| Crystal | Space group | System | Functional | Remark | Result |
|---|---|---|---|---|---|
| Co3Si2 | C2/m, #12 | - | MACE-MPA-0 (machine-learned potential) | - | volume 12 Å³/atom |
| Ti6RuCu5 | Cmm2 | (010) surface, 19.6 Å film | PBEsol | - | work function 4.3 eV |
| Ga4In3ZnBa2 | P-4m2, #115 | neutral vacant Ga site (VGa) (site 1 of 3), 30-atom supercell, referenced to the pure elements | PBEsol | - | formation energy 0.7 eV |
| In5Ru4La9 | I4/mmm, #139 | substitutional Zn impurity at the In site (ZnIn) (8-fold site), 1 of 10 replaced | r2SCAN | - | lattice constant a 10.83 Å; lattice constant c 8.375 Å; mean distance from the doped site to its 8 nearest neighbours 3.385 Å; change in volume per atom -0.964 % |
| Pd9MnCr2 | P4/mmm, #123 | - | r2SCAN | - | density of states within about 0.4 eV of the Fermi level 1.150 states/eV per atom; spin polarisation near the Fermi level 30.72 %; largest spin moment on one atom 4.315 μB |
| AuKRbBr4 | Pmmm, #47 | - | r2SCAN | - | transverse speed of sound in a polycrystal 1.278 km/s; elastic Debye temperature 128.1 K |
| CrCs2F6 | - | thin (110)-oriented layer, approximately 13 Å thick, with Cl on the outermost F sites | PBEsol | - | largest spin moment on one atom 1.767 μB |
| Sn6PtSr2 | P-3m1, #164 | - | HSE06 | doubtful: it includes the strain energy of another functional's geometry | formation energy -0.5 eV/atom |
| ZnHg5S6 | P3m1, #156 | - | HSE06 | - | calculated widest gap near the Fermi level 0.634 eV; calculated gap between filled and empty levels 0.634 eV |
| AuHfN | R-3m, #166 | - | vdW-DF-C09 | doubtful: it includes the strain energy of another functional's geometry | formation energy -1.3 eV/atom |
| LaYO2Te | I4mm | (100) surface, 4.0 Å film | TASK | - | ionization potential 3.7 eV |
| Ta3Nb2VC6 | C2/m | neutral C vacancy (site 2 of 2), 36-atom cell, from the pure elements | HSE06 | doubtful: it includes the strain energy of another functional's geometry | formation energy 0.1 eV |
| Be2CaP2(11-20) slab | P-3m1, #164 | 9.3 Å thick film | LDA | doubtful: it includes the strain energy of another functional's geometry | surface energy 1.0 J/m2 |
| TiVN | P4/nmm | - | AM05 | - | density of states within about 0.4 eV of the Fermi level 0.517 states/eV per atom |
| Pt2SnSe6 | P-31m, #162 | isolated sheet, 1-layer | optB88-vdW | - | electron effective mass 0.71 m_e |
| Cu8Rh | I4/mmm, #139 | substitutional Ag impurity at the Cu site (AgCu) (next to 10 Cu and 2 Rh), 1 of 24 replaced | PBEsol | - | density of states within about 0.4 eV of the Fermi level 0.483 states/eV per atom |